Calculated properties

At the HSE06-D3(BJ)//r²SCAN+rVV10 level, the reaction MoH(C5H5)2* + H2 → MoH2(C5H5)2* + H* (with that H on an atom that held the fragment) on amorphous HfO2 (6.7 OH per nm²) after chemisorption of molybdenocene dihydride (MoCp2H2) as O-MoH(C5H5)2* at O-H* sites with release of H2 (1.19 nm² of surface per supercell) (remark: not checked against measurements; a product has no bond to the surface, and might desorb; one patch of a glass that a learned potential made; other bonds change too) shows a reaction energy (from the separated reactants to the adsorbed products) of -1.32 eV.

According to HSE06-D3(BJ)//r²SCAN+rVV10, the reaction MoH(C5H5)2* + H2 → MoH2(C5H5)2* + H* (with that H on an atom that held the fragment, and then MoC10H12 leaves to the gas) on amorphous SiO2 (4.1 OH per nm²) after chemisorption of molybdenocene dihydride (MoCp2H2) as O-MoH(C5H5)2* at O-H* sites with release of H2 (1.45 nm² of surface per supercell) (remark: not checked against measurements; one patch of a glass that a learned potential made; the precursor's own reaction is doubtful; the slab has a lower form) has a reaction energy (from the separated reactants to the adsorbed products) of -0.48 eV, a reaction energy (from the separated reactants to the separated products) of 0.81 eV and a desorption energy of the gaseous product of 1.29 eV.

According to r²SCAN+rVV10, the reaction C4H10O3P* + H2 → BuPO3H2 + H* at a full inhibitor layer of butylphosphonic acid (bound by BuPO3H2 + OH* → PC4H10O3* + H2O; 3.4 per nm²) on native oxide of molybdenum, modeled as amorphous MoO3 with 4.1 OH per nm² (1.46 nm² of surface per supercell) (remark: this method missed its lab check on layers' densities and losses; one patch of a glass that a learned potential made; the reference surface relaxed to a lower form) has a reaction energy (from the separated reactants to the separated products) of 2.05 eV.

At the rev-vdW-DF2//r²SCAN+rVV10 level, the reaction [C4H9S]* + MoOF4 → F* + [C4H9S]MoOF3* at a full inhibitor layer of butanethiol (bound by BuSH → C4H9S* + ½ H2; 6.1 per nm²) on pristine W(110) (1.48 nm² of surface per supercell) (remark: not checked against measurements) shows a reaction energy (from the separated reactants to the adsorbed products) of -0.90 eV.